Compound; Symmetry; Case; Method; Result
TaNbWSi₆; Fmm2, #42; -; PBEsol+DMFT; "largest lasting moment of a d shell in the paramagnet 0.071 μB; largest instantaneous moment of a d shell 1.710 μB; mass enhancement of the quasiparticles 1.023"
TiSn₃S₈; P2/m, #10; two-dimensional crystal, 1L nanosheet; DFT-LDA; ionization potential 6.54 eV
NbTe₄ (niobium tetratelluride); P4/mcc, #124; (1 0 0) facet, 6.5 Å thin film; HSE; surface energy 0.09 J/m²
FeCo3; I4/mmm; (100) surface, 7.0 Å film; MEAM (force field); surface energy 2.26 J/m²
BiVO₄ (bismuth vanadium tetraoxide); Pnna, #52; -; DD-r2SCANH; "calculated widest gap near the Fermi level 3.634 eV; calculated gap between filled and empty levels 3.634 eV"
(1 0 0)-oriented MgLa₂ surface; Cmcm, #63; 5.7 Å thin film; GGA-PBEsol; calculated band gap 0.00 eV
Sc₂InGaN₄; R3m, #160; point defect V_Ga⁰, pure-element reservoirs, 32-atom supercell; MACE-MPA-0 (machine-learned potential); defect formation energy 3.16 eV
CaHf₄S₈; R3̄m, #166; point defect Ti_Hf (site 1 of 2), 1/8 substitution; r²SCAN; "lattice constant a 7.195 Å; lattice constant c 19.90 Å; mean distance from the doped site to its 6 nearest neighbours 2.500 Å; change in volume per atom -1.138 %"